intermetallic SmLa (Pm-3m) | GGA-PBE (remark: doubtful: it includes the strain energy of another functional's geometry) | total energy with respect to the P4/mmm structure 52.00 meV atom⁻¹
intermetallic FePt₂Ni (P4/mmm) | GGA-PBE | spin polarization P close to the Fermi level -53.94 % | max. atomic spin moment ms 3.178 Bohr magnetons | polarization-averaged intraband plasma energy 5.917 eV | intraband plasma energy for polarisation parallel to the basal plane 6.062 eV | Drude ħω_p (c-axis component) 5.614 eV | orientation-averaged ρλ product 8.502 10⁻¹⁶ Ω m²